First-principles data

Formula & Space group & System & Method & Remark & WF [eV] \\
\hline
WAg(100) slab & Cmme & 4.7 Å thick & r2SCAN & - & 4.23 \\
ScZr8 & - & (10-10) film, about 7 Å thick ({11-20} on the underlying hexagonal axes), with Ti for the outermost Zr & mBEEF & doubtful & 3.89 \\
CaSn2Bi2(10-11) slab & R-3m & 11.6 Å thick & HSE06 & - & 4.30 \\
ZrGe3(001) slab & Cmcm & 11.5 Å thick & HISS & - & 4.42 \\